MgNi2IrO6 [R3], neutral Ni vacancy (site 2 of 2), 40-atom cell
functional: r²SCAN
remark: doubtful
net μ_spin per cell: 5.998 Bohr magnetons
max. atomic spin moment ms: 1.245 Bohr magnetons

Hf4GeC2P [P-6m2], silicon dopant on a carbon site, 1 in every 8 substituted
functional: HISS
density of states within about 0.4 eV of the Fermi energy: 0.252 states/eV per atom

LaZnHfAs3 [P2_1/m], neutral missing arsenic atom (next to 2 Hf, 3 La and 1 Zn), 24-atom simulation cell
functional: r²SCAN
average outward relaxation of the first-neighbor shell around the defect: -0.018 angstrom
maximum host-atom displacement: 0.559 angstrom

tetradymite-type Bi2Te2Se, carbon dopant on a selenium site, 1 in every 7 substituted
functional: HSE06+D3(BJ)
energy of substitution: 6.2 eV

In2GaB7N10 [P1]
functional: MS0
remark: doubtful: it includes the strain energy of another functional's geometry
InGa4N5–InB4N5 mixing energy (Cm endmembers as reference): 58.41 meV atom⁻¹

AlB2-type magnesium diboride [P6/mmm], carbon dopant on a boron site, 1 in every 48 substituted
functional: PET-MAD-S 1.6 (machine-learned potential)
energy of substitution: -0.1 eV

Au3Ag2In (100) surface [Pmmn], t_film = 9.6 Å
functional: r2SCAN+SOC
remark: doubtful: it includes the strain energy of another functional's geometry
γ_surf: 0.8 J/m²

ScCu5Sn2 [P4/mmm], hafnium dopant on a scandium site, 1 in every 4 substituted
functional: r²SCAN
a: 4.258 angstrom
lattice constant c: 6.749 angstrom
average distance from the impurity site to the 14 nearest atoms: 2.947 angstrom
relative variation of the volume per atom: -0.098 %

BaSi2 (barium disilicide) [P6/mmm], zinc dopant on a silicon site, 1 in every 24 substituted
functional: LDA
density of states within about 0.4 eV of the Fermi energy: 0.492 states/eV per atom

Zr3Co2PdAl3 (10-10) surface [P-62m], t_film = 12.0 Å
functional: vdW-DF-cx
remark: doubtful: it includes the strain energy of another functional's geometry
γ_surf: 2.5 J/m²

PdAuCuSn2, (11-20) film, about 9 Å thick (on the ordered crystal's own axes), with In for the outermost Sn
functional: PBEsol
average nearest-neighbor distance: 2.664 angstrom
height difference Δz between the highest and lowest atoms: 7.346 angstrom
nearest-neighbour separation between a substitutional atom and the host film: 2.647 angstrom

Sc2Pt3IrGe4 [C222], aluminum dopant on a germanium site (site 1 of 3), 1 in every 12 substituted
functional: PBEsol
energy of substitution: -0.9 eV

InGa2TeSe2 [P3m1], neutral missing gallium atom (next to 1 In and 3 Se), 48-atom simulation cell
functional: rVV10
remark: doubtful: the moment doesn't fit the electron count, so bands are partly filled on this k-mesh
net μ_spin per cell: 0.851 Bohr magnetons
max. atomic spin moment ms: 0.065 Bohr magnetons

Hf2TiPt9 [P4/mmm]
functional: r2SCAN+rVV10
density of states within about 0.4 eV of the Fermi energy: 0.359 states/eV per atom

CuZn3InS5 [P1], Cl substituting for S (site 2 of 10), 10% Cl
functional: SCAN0
remark: doubtful: a hybrid seldom loses a moment, so this one has probably kept a false state from its start
theoretical largest energy gap near the Fermi level: 1.406 eV
theoretical HOMO-LUMO gap: 0.000 eV
net μ_spin per cell: 0.000 Bohr magnetons
max. atomic spin moment ms: 0.000 Bohr magnetons

beta-lanthanum disulfide (100) surface, t_film = 4.0 Å
functional: HSE06
ionisation energy: 6.7 eV